| Crystal | Case | Theory | Remark | Shortest edge of the pseudocubic cell [Å] | Middle edge of the pseudocubic cell [Å] | Longest edge of the pseudocubic cell [Å] |
|---|---|---|---|---|---|---|
| P42/nmc tetragonal HfO2 containing 6.25% titanium on the metal sites | σ = 0, single SQS configuration, Hf30Ti2O64 | DFT (LDA) | not checked against measurements | 5.003 | 5.003 | 5.115 |
| antipolar orthorhombic Hf0.5Zr0.5O2 (space group Pbca) in which gadolinium and silicon substitute for 6.25% and 3.12% of the cations, respectively, and 1.56% of the oxygen sites are left empty to compensate | σ = 0, single SQS configuration, Zr15Hf14Gd2SiO63 | DFT-PBEsol | not checked against measurements | 5.033 | 5.086 | 5.233 |
| P42/nmc tetragonal Hf0.5Zr0.5O2 containing 6.25% germanium on the metal sites | epitaxially strained to the (111) plane of the polar phase at -3% biaxial strain, in its own lowest-energy orientation, single Hf15Zr15Ge2O64 SQS | DFT-r2SCAN | not checked against measurements; the tetragonal cell is distorted, and is tetragonal only on average | 5.058 | 5.066 | 5.300 |
| P42/nmc tetragonal HfO2 containing 6.25% cerium on the metal sites | σ = 0, single SQS configuration, Hf30Ce2O64 | DFT (LDA) | - | 5.025 | 5.030 | 5.114 |
| Ce-doped orthorhombic Pbcn Hf0.5Zr0.5O2 with 6.25% of cation sites doped | epitaxially strained to the (111) plane of the polar phase at +3% biaxial strain, in its own lowest-energy orientation, single Hf15Zr15Ce2O64 SQS | r2SCAN+rVV10 | not checked against measurements | 5.082 | 5.232 | 5.567 |
| antipolar o-ZrO2 (Pbca) with 12.5% of cation sites occupied by In and 12.5% by Ta | σ = 0, single SQS configuration, Zr24In4Ta4O64 | DFT-PBEsol | not checked against measurements | 5.011 | 5.068 | 5.235 |
| Mg-doped tetragonal (P42/nmc) ZrO2 with Mg on 3.12% of cation sites and compensating vacancies on 1.56% of O sites | epitaxially strained to the (111) plane of the polar phase at 0% biaxial strain, in its own lowest-energy orientation, single Zr31MgO63 SQS | r2SCAN+rVV10 | not checked against measurements | 5.082 | 5.084 | 5.194 |
| Gd-doped polar orthorhombic Hf0.5Zr0.5O2 (Pca2₁) with Gd on 6.25% of cation sites and charge-compensating vacancies on 1.56% of O sites | epitaxially strained to the (001) plane of the polar phase at 0% biaxial strain, in its own lowest-energy orientation, single Hf15Zr15Gd2O63 SQS | DFT-PBEsol | not checked against measurements | 5.053 | 5.088 | 5.259 |
| (In, Ta)-codoped t-Hf0.5Zr0.5O2 (P42/nmc) with dopants on 6.25% and 6.25% of cation sites, respectively | σ = 0, single SQS configuration, Hf14Zr14In2Ta2O64 | DFT-HSE06 | not checked against measurements | 5.068 | 5.074 | 5.216 |
| La-doped tetragonal (P42/nmc) ZrO2 with La on 6.25% of cation sites and compensating vacancies on 1.56% of O sites | epitaxially strained to the (001) plane of the polar phase at -3% biaxial strain, in its own lowest-energy orientation, single Zr30La2O63 SQS | DFT (LDA) | not checked against measurements | 4.890 | 5.082 | 5.189 |
| m-ZrO2 (P21/c) with 12.5 cat.% Si clustered on adjacent cation sites | fully relaxed Zr28Si4O64 supercell | DFT-HSE06 | not checked against measurements | 5.097 | 5.107 | 5.369 |
| P21/c-phase HfO2 with 6.25% of the cation sites taken by Nb and 3.12% of the anion sites taken by N | σ = 0, single SQS configuration, Hf30Nb2O62N2 | DFT-HSE06 | not checked against measurements | 5.116 | 5.163 | 5.302 |